Simulation summary

## HfV2Al4 (I4/mmm)
WC results
DOS within ~0.2 eV of EF: 0.495 states/eV per atom

## HfVS2Se2 (C2/m)
rVV10 results
DOS within ~0.2 eV of EF: 0.469 states/eV per atom
spin polarization around the Fermi energy: 83.35 %
maximum site-projected spin moment: 1.143 μB

## Cu2PS4 (I-42m, #121)
MGGAC results
DOS within ~0.2 eV of EF: 0.981 states/eV per atom

## C2HfN2Ti3 (P4/mmm, #123)
rev-vdW-DF2 results
DOS within ~0.2 eV of EF: 0.323 states/eV per atom

## AgMgO6Se2 (C2/m, #12)
r2SCAN-L results
DOS within ~0.2 eV of EF: 0.265 states/eV per atom

## CuCo2Al3 (P4/mmm), on the lattice of AgCo2Al3
HSE06 hybrid DFT results
DOS within ~0.2 eV of EF: 0.280 states/eV per atom

## Ni-Au-Cd compound Ni2AuCd (P4/mmm, #123)
DFT (PBEsol) results
DOS within ~0.2 eV of EF: 0.982 states/eV per atom
mean magnitude of the group velocity on the Fermi surface: 2.889 10⁵ m/s

## Pt-Pd-Ag compound PtPd6Ag (Fm-3m, #225)
DFT-LDA results
DOS within ~0.2 eV of EF: 1.542 states/eV per atom

## niobium indium zinc carbide (Nb4InZnC2) (P-6m2, #187)
DFT (PBEsol) results
DOS within ~0.2 eV of EF: 0.378 states/eV per atom
G_Hill: 107.1 GPa
Hill-averaged Young's modulus: 266.6 GPa
single-crystal elastic constant C11: 331.5 GPa
single-crystal elastic constant C12: 97.75 GPa
single-crystal elastic constant C13: 109.8 GPa

## Ti-Mo compound Ti4Mo (I4/m, #87)
DFT (PBEsol) results
DOS within ~0.2 eV of EF: 1.555 states/eV per atom

## TiAl2 (Pmmn)
r2SCAN+rVV10 results
DOS within ~0.2 eV of EF: 0.630 states/eV per atom

## Cu-Zn-Al compound CuZn2Al (I-4m2, #119)
rVV10 results
DOS within ~0.2 eV of EF: 0.328 states/eV per atom
mean magnitude of the group velocity on the Fermi surface: 11.48 10⁵ m/s

## Sc-Pt-Cu-Zn compound ScPtCuZn (I-4m2, #119), keeping the ScPtPdZn lattice
HSE06 hybrid DFT results
DOS within ~0.2 eV of EF: 0.469 states/eV per atom
mean magnitude of the group velocity on the Fermi surface: 5.546 10⁵ m/s

## cobalt nitride (Co8N) (Fm-3m, #225), shear strain of +3% between the [001] and [110] directions
DFT-LDA results
DOS within ~0.2 eV of EF: 1.221 states/eV per atom
spin polarization around the Fermi energy: -52.37 %
maximum site-projected spin moment: 1.824 μB

## gold silicide (Au3Si) (Pm-3m, #221)
vdW-DF-C09 results
DOS within ~0.2 eV of EF: 0.352 states/eV per atom
mean magnitude of the group velocity on the Fermi surface: 8.416 10⁵ m/s

## MoSi2-type AlAu2, (001) plane strained biaxially by -1%
DFT (PBEsol) results
DOS within ~0.2 eV of EF: 0.231 states/eV per atom
mean magnitude of the group velocity on the Fermi surface: 11.65 10⁵ m/s
E(ε) − E(0): 1.638 meV/atom
average in-plane normal stress (+ tensile, − compressive): -1.589 GPa

## cadmium gallium nitride (Cd6Ga2N) (Fm-3m, #225)
r2SCAN-L results
DOS within ~0.2 eV of EF: 0.369 states/eV per atom

## ZrPt2S2Se4 (P3m1)
rVV10 results
DOS within ~0.2 eV of EF: 0.142 states/eV per atom
G_Hill: 27.78 GPa
Hill-averaged Young's modulus: 69.28 GPa
single-crystal elastic constant C11: 140.9 GPa
single-crystal elastic constant C12: 40.95 GPa
single-crystal elastic constant C13: 22.22 GPa

## Pd-Al compound Pd5Al (P4/mmm, #123)
MS1 results
DOS within ~0.2 eV of EF: 1.072 states/eV per atom

## RhAl3 (P63/mmc)
HSE06 hybrid DFT results
DOS within ~0.2 eV of EF: 0.148 states/eV per atom
G_Hill: 64.90 GPa
Hill-averaged Young's modulus: 170.1 GPa
single-crystal elastic constant C11: 253.7 GPa
single-crystal elastic constant C12: 161.2 GPa
single-crystal elastic constant C13: 48.11 GPa

## Fe-Co-Ni compound Fe2CoNi3 (P2/m, #10), keeping the Fe2CoPt3 lattice
PBEsol+SOC results
DOS within ~0.2 eV of EF: 1.058 states/eV per atom
maximum site-projected spin moment: 2.965 μB
max. abs. orbital moment on a single atom: 0.112 μB

## C2Mo3N2Ta (P3m1, #156)
DFT-LDA results
DOS within ~0.2 eV of EF: 0.302 states/eV per atom

## Ge2HfN2Zr3 (P3m1, #156)
HSE06 hybrid DFT results
DOS within ~0.2 eV of EF: 0.328 states/eV per atom

## La-Zn-Cd compound La3ZnCd2 (P4/mmm, #123)
PBEsol+SOC results
DOS within ~0.2 eV of EF: 1.025 states/eV per atom